Compound	Space group	Case	Method	Result
paracelsian-type SrGa$_{2}$Si$_{2}$O$_{8}$	-	vacant Si site, reduced coordinates (0.45, 0.7, 0.06), position 4e	r2SCAN with HSE06 band edges	unpaired electron count at charge +2 0.00; unpaired electron count at charge +1 1; unpaired electron count at charge 0 0.00; unpaired electron count at charge -1 1; unpaired electron count at charge -2 0.00; unpaired electron count at charge -3 1
Ca$_{2}$ZnO$_{3}$	Cmc2$_{1}$	Zn antisite on the Ca site, defect formation energy minimized over growth conditions	r2SCAN with HSE06 band edges	charge-state 0 formation energy (E$_{F}$ at the VB maximum) 0.11 eV